(0 0 1) NiAuSn2 surface [Pmmn, no. 59], 9.0 Å film by r2SCAN -> work function φ 4.59 eV
Ti6N5 [C2/m], (110) surface, 4.3 Å film by HISS -> work function φ 3.26 eV
(1 1 0) Sc3Zr surface [P4/mmm, no. 123], 6.8 Å film by HSE06 -> work function φ 2.92 eV
(1 1 0) Ta5Fe surface [P4/mmm, no. 123], 6.7 Å film by r2SCAN (remark: doubtful) -> work function φ 4.67 eV
ScFeC2 [P4/nmm], (100) surface, 5.0 Å film by r²SCAN+rVV10 -> work function φ 3.86 eV
SrZnIn2Sn [I4mm], (100) surface, 9.5 Å film by HSE12s -> work function φ 3.93 eV
(0 1 0) In2AlSb3 surface [Cmc21, no. 36], 9.1 Å film by LDA -> work function φ 4.54 eV
(0 1 0) MgZn6Ga2 surface [Immm, no. 71], 3.7 Å film by PBEsol -> work function φ 4.03 eV
(0 1 0) Hf2NiGe2 surface [C2/m, no. 12], 7.8 Å film by SG4 -> work function φ 4.25 eV
Ti4AuC2Sb [P-6m2], (11-20) surface, 6.2 Å film by r2SCAN -> work function φ 3.74 eV
(1 0 0) W5Mo surface [C2/m, no. 12], 14.2 Å film by PBEsol (remark: doubtful: this method may have relaxed the cell to another structure than the given one) -> work function φ 4.25 eV
(0 1 0) Ni3Sb2As2 surface [P21/c, no. 14], 9.5 Å film by BLYP -> work function φ 4.20 eV
Ag2Cu3 [P4/nmm], (101) surface, 11.3 Å film by HSE06 -> work function φ 4.16 eV
(1 0 1) Zr2TiZn3 surface [P4/mmm, no. 123], 6.1 Å film by vdW-DF3-opt1 -> work function φ 4.00 eV
(11-20) Au3Cu surface [R-3m, no. 166], 7.1 Å film by PBEsol -> work function φ 4.96 eV
InAu2Sb [R-3m], (11-20) surface, 10.4 Å film by PBEsol+D3 (remark: doubtful: the cell's symmetry or starting geometry may have kept it from a lower structure) -> work function φ 4.40 eV
(0 1 0) Cs2Ge3Te5 surface [C2/m, no. 12], 6.5 Å film by PBEsol -> work function φ 4.09 eV
Al (aluminum) [P4132, no. 213], (0 0 1)-oriented surface, 8.7 Å film by HSE06 -> work function φ 4.13 eV [experiment: Al (fcc, Fm-3m): work function 4.41 eV ((001) face)]
TaIrRh [P63/mmc], (10-10) surface, 11.4 Å film by HSE06 -> work function φ 3.94 eV
(10-11) Ni2AuIn4 surface [R-3m, no. 166], 7.2 Å film by HSE06 -> work function φ 3.99 eV
Ni2AgIn2, (0001)-oriented slab, about 10 Å thick (on the ordered crystal's own axes) by HSE06 -> work function φ 4.16 eV
Ba2Ag [I4/mmm], (101) surface, 11.7 Å film by HSEsol+SOC -> work function φ 2.36 eV
(10-11) Nb3W2Mo2 surface [R-3m, no. 166], 11.5 Å film by PBEsol -> work function φ 4.16 eV
(0 1 0) Y3Cu4Zn2 surface [C2/m, no. 12], 6.4 Å film by HSE06 -> work function φ 3.52 eV
(1 1 0) TiMoAl4 surface [Imma, no. 74], 8.2 Å film by HSE12 -> work function φ 4.32 eV
(1 0 0) CaIrSn surface [P4/nmm, no. 129], 4.4 Å film by r2SCAN -> work function φ 3.38 eV
BaLaPd2Ga2, (11-20)-oriented slab, about 9 Å thick by WC -> work function φ 2.55 eV
(1 0 0) Ti3Bi surface [I4/mcm, no. 140], 10.7 Å film by r²SCAN+D3(BJ)+SOC -> work function φ 3.97 eV
(10-10) SrPdIn surface [P-62m, no. 189], 6.5 Å film by r2SCAN -> work function φ 2.56 eV
(1 1 0) Ti2TaMn surface [P4/mmm, no. 123], 8.4 Å film by PBEsol -> work function φ 4.51 eV
TiNbAlN [P-6m2], (11-20) surface, 4.5 Å film by GAM -> work function φ 3.58 eV
MgTaIr2 [P4/mmm], (110) surface, 8.5 Å film by r²SCAN+rVV10 -> work function φ 4.79 eV